First-principles data

Task: estimate the rev-vdW-DF2 result for N2H4 adsorbed on Ru(10-15) precovered with 1.2 dmpd per nm² (1.69 nm² cell, dmpd: 2,4-dimethylpentadienyl) (remark: this method missed its lab check on clean surfaces; the clean surface's cell may differ in width).
Answer: ΔE_ads relative to the clean surface (positive = weaker adsorption) 0.40 eV

Task: estimate the optB88-vdW//rev-vdW-DF2 result for Mo(CH2CHCH2)Cp(CO)2 adsorbed on Mo(321) precovered with 1.8 CH2CHCH2 per nm² (slab cell with a surface area of 1.67 nm²) (remark: the same calculation in rev-vdW-DF2 missed its lab check on clean surfaces; the layer rearranges into a higher form than its reference, and a lower one may exist; an adsorbate's ring lies on the surface, and has nearly left its metal; an adsorbed state may be short-lived; the search may have missed a lower arrangement of the layer).
Answer: ΔE_ads relative to the clean surface (positive = weaker adsorption) 0.51 eV

Task: estimate the optB88-vdW//rev-vdW-DF2 result for RhCl(PF3)2 adsorbed on Rh(111) precovered with 10.2 O per nm² (1.57 nm² cell) (remark: the same calculation in rev-vdW-DF2 missed its lab check on clean surfaces; it may split as it lands).
Answer: ΔE_ads relative to the clean surface (positive = weaker adsorption) 0.98 eV